DFT results

At the r2SCAN on r2SCAN+rVV10 geometries level, a C atom (in C2H6Ga; bonded to 3 H and Ga; one of 2 alike) of reacted GaMe3 (split into C2H6Ga (on Ge) and CH3 (on Ge)) on clean Ge(100)-p(2×2) with buckled dimers (adsorbed at an areal density of 0.78/nm²) (remark: other products may be lower) shows a ground-state partial charge on C from Bader analysis of -0.46 e, a Bader charge on core-ionised C, counting the hole's positive charge of -1.23 e, a Bader electron gain ΔN of the adsorbate in response to core ionization (overestimates the transferred charge) of 0.35 and a CLS_max − CLS_min for C 1s over like atoms (initial state) of 0.05 eV.

According to r2SCAN molecular dynamics, one impact of a neutral 50 eV Ar atom on Si(100)-2×1 fully covered by F-Si-Si-F dimers (incident along the normal, on a line that passes 1.31 Å from Si 2.5 Å below the top and 0.63 Å from Si 3.9 Å below the top, slab at 0 K, depths below the host's highest atom, negative above it) (remark: one trajectory, not a mean) has an instantaneous separation r between the projectile and its nearest neighbour at 521 fs of 2.76 angstrom.

At the HSE06 on r2SCAN+rVV10 geometries level, monoclinic ZrO2, space group P21/c, doped with calcium (9.38% of cation sites) and containing 4.69% compensating oxygen vacancies (zero stress, one Zr29Ca3O61 special quasirandom structure (SQS)) (remark: not checked against measurements; the polar phase is strongly distorted) shows a relative energy (polar Pca2_1 phase = 0) of -52.2 meV per formula unit.

At the HSE06-D3(BJ)//r2SCAN+rVV10 level, the reaction [C4H9S]* + MoCl5 → Cl* + [C4H9S]MoCl4 at a full inhibitor layer of butanethiol (bound by BuSH + OH* → C4H9S* + H2O; 5.7 per nm²) on wurtzite CoO(0001) with 5.7 bridging OH per nm² (a model of cobalt's native oxide) (1.40 nm² cell) (remark: not checked against measurements; in the adsorbed product the ligand only bridges to the surface; its electronic state is in doubt; other bonds change too) shows a reaction energy from the separated reactants to the adsorbed products of 1.01 eV.

At the HSE06 at r2SCAN's lattice level, the arsenic–boron complex (As_Si–B_Si) in quartz (SiO2) [P3221] (charge state 0, C1 symmetry) (remark: the structure may be metastable in r2SCAN) shows a mean B–O distance (defect B to 3 O neighbours) of 1.423 angstrom.

At the rev-vdW-DF2 level, the reaction Ir(Me-amd)(CO)2* → Ir(Me-amd)(CO)* + CO* on Si-terminated IrSi(011) (axes b < a < c) (Me-amd: N,N'-dimethylacetamidinate) shows an iridium-carbon distance in the activated complex (bond being broken) of 2.49 angstrom, a TS imaginary mode frequency with a frozen slab (absolute value) of 132 cm^-1, a q_ads(TS), net Bader charge of -0.81 e and a zero-point energy correction to the forward activation energy of -0.02 eV.

At the PBE0-D3(BJ) level, the gas-phase reaction Al(C2H5)2(acac) → Al(CH3C(O)CHC(CH2)O)(C2H5) + C2H6 (acac: acetylacetonate) (remark: the same calculation in ωB97M-V missed its lab check on main-group barriers) shows an activation enthalpy ΔH‡ at 298 K, one step of 210.9 kJ/mol and an entropy change on activation at 298 K and 1 bar, one step of -23 J/(mol K).

According to r2SCAN-D4//ωB97X-D3(BJ), gaseous tBuSH (name: tert-butanethiol) (remark: this method's mean absolute error is over its lab check's limit) has an IP_vert of 8.84 eV.

According to r2SCAN+rVV10, tetragonal (P42/nmc) ZrO2:Y with Y at a cation-site fraction of 12.5% and compensating V_O at an O-site fraction of 3.12% (zero stress, one Zr28Y4O62 special quasirandom structure (SQS)) has a min(a_pc, b_pc, c_pc) of 5.124 angstrom, an intermediate edge length of the pseudocubic cell of 5.126 angstrom and a long-axis lattice parameter of the pseudocubic cell of 5.156 angstrom.

At the r²SCAN level, interstitial F in hcp Ru [P63/mmc] (in the lowest form on its migration path) (remark: the same calculation in PBEsol missed its lab check) shows a lowest eigenvalue of the elastic dipole tensor (positive for lattice expansion) of 24.4 eV, a median of the three elastic dipole tensor eigenvalues (positive when the crystal tends to expand) of 24.4 eV and a largest eigenvalue of the defect force-dipole tensor (positive when the defect expands the lattice) of 38.0 eV.

According to optB88-vdW//rev-vdW-DF2, SiF3N(CH3)2_ads → SiF2N(CH3)2_ads + F_ads on silicon-terminated NiSi2(111) (remark: not checked against measurements) has a reaction energy E_rxn, non-interacting separate adsorbates of -0.42 eV.

According to r2SCAN+rVV10 on rescaled rev-vdW-DF2 geometries, Si in place of one Co atom in the top plane of the ferromagnetic Co(0001) surface (remark: the same calculation in rev-vdW-DF2 missed its lab check on pure metals) has a substitution energy of Si for Co relative to solid Si and ferromagnetic bulk Co of -1.32 eV and an energy of segregation from the corresponding site 4.0 Å deep to this site (negative if favorable) of -0.54 eV.

At the CCSD(T)//PBE0-D3(BJ) level, the gas-phase reaction MoCl4 + NH3 → MoCl3(NH2) + HCl (remark: not checked against measurements) shows a heat of reaction at 298 K (ΔH, negative if exothermic) of 40.3 kJ/mol.

At the TASK level, CaAg [Cmcm] (remark: not checked against measurements) shows a (ρ₀λ)_a, constant mean free path of 17.4 ×10⁻¹⁶ Ω m², a ρλ along the b axis at constant λ of 15.6 ×10⁻¹⁶ Ω m², a ρλ along the c axis at constant λ of 10.3 ×10⁻¹⁶ Ω m² and a ρλ averaged over directions at constant λ of 13.7 ×10⁻¹⁶ Ω m².

At the r2SCAN-D4//ωB97X-D3(BJ) level, the reactant complex of the gas-phase abstraction Ni(tmeda)Cl2 + CH3 → Ni(tmeda)Cl + CH3Cl (doublet; tmeda: tetramethylethylenediamine) (remark: not checked against measurements; spin-contaminated) shows a ΔH_298 with respect to the isolated reactants of -80.1 kJ/mol.

According to r²SCAN, a missing oxygen atom near the interface of o-Hf0.5Zr0.5O2(100) on a-SiO2 (1.8 Å into the amorphous SiO2 from interface 1, total charge 0, reaction: Si-Si + H2 → Si-H + H-Si) (remark: one path at one site in one model; the products have a lower arrangement; only H's modes are counted; not checked against measurements) has a zero-point energy contribution to the forward reaction barrier for hydrogen (¹H) of 0.015 eV, a zero-point energy correction to the forward activation energy, with deuterium of 0.011 eV, a zero-point energy correction to the reverse barrier for hydrogen of -0.115 eV, a ZPE(transition state) − ZPE(final state) for deuterium of -0.081 eV, a ZPE correction to ΔE_rxn with ordinary hydrogen (protium) of 0.130 eV and a difference in zero-point energy between products and reactants, with deuterium of 0.092 eV.

According to HSE06+rVV10 on r2SCAN+rVV10 geometries, Ni (single atom) / free-standing pristine 1L InSe (remark: the same calculation in r2SCAN+rVV10 missed its lab check) has a binding energy at the most stable site, relative to the free atom (positive = bound) of 2.92 eV and an energy at the penetration transition state, referenced to the free atom of -1.55 eV.

At the r²SCAN level, layered hexagonal Al0.75Sc0.25N alloyed with Gd (8.33% of the cation sublattice), flat layers imposed (zero stress, one Al32Sc12Gd4N48 special quasirandom structure (SQS)) (remark: not checked against measurements) shows an a-axis lattice parameter of 3.462 angstrom and a c of 4.373 angstrom.

At the r2SCAN-D4//ωB97X-D3(BJ) level, the process e⁻ + Rh(CO)(N2) → Rh(CO)⁻ + N2 (DEA, gas phase) (remark: not checked against measurements) shows a thermodynamic threshold (T = 0 K) of -0.41 eV.

At the HSE06 level, interstitial As in 2H-MoSe2 [P63/mmc] (remark: a lower state may be missing; this method missed its lab check on levels) shows a zero-phonon line (ZPL) for electron capture at q = 0 of 0.97 eV, a relaxation energy E_rel (electron capture, initial charge 0) of 0.01 eV, an emission maximum assuming radiative electron capture by a center of charge 0 of 0.95 eV and a FWHM at 300 K of the luminescence from electron capture by a centre of charge 0 of 0.07 eV.

According to r2SCAN + SOC + Boltzmann transport with a constant mean free path, WP2 [Cmc21] (r2SCAN structure, axes a < c < b) (remark: the same calculation in r2SCAN missed its lab check; so anisotropic that a polycrystal's value can lie far from the mean) has an apparent Hall density at T = 295 K based on the magnitude of the average R_H of 0.971 ×10²² cm⁻³ and a μ_H/λ at 295 K (mean free path λ in nm) of 1.54 cm²/(V s).

At the PBE0-D3(BJ) level, the gas-phase reaction AlH2(NEtMe) → AlH3 + MeN=CHMe (remark: not checked against measurements; the saddle lies below the separated products) shows a ΔH‡_298K for a single step of 134.3 kJ/mol and a single-step entropy of the transition state relative to the reactants at 298 K and 1 bar of -10 J/(mol K).

At the HSE06 (relaxed in HSE06) level, Cl on O's site in amorphous In-Zn oxide (In:Zn = 1:3) (at an O site originally bonded to In at 2.08 Å, In at 2.11 Å, Zn at 2.15 Å, In at 2.35 Å) (remark: a learned potential made the glass; not checked against measurements; one site in one model; in a larger cell the conduction band may take its electrons) shows a (+/-) thermodynamic transition level below the conduction band edge of -1.48 eV.

According to ωB97M-V//r2SCAN+rVV10, the reaction Zr* + 4 F* + 2 Si(CH3)3(OCH3)(g) → Zr vacancy + ZrF2(OCH3)2(g) + 2 SiF(CH3)3(g) at a top Zr atom (originally bonded to already come out onto the surface, 6.4 Å from its site, and has 6 F) on fluorinated (-111) facet of m-ZrO2 carrying 18.0 F per square nanometre (rebuilt surface structure, A_cell = 1.33 nm²) (remark: r2SCAN+rVV10 missed its lab check on which materials etch; the surface has many rebuilt forms, and lower ones may exist; the surface is metastable, as it has a lower form) has an overall energy of reaction per atom etched of 2.29 eV.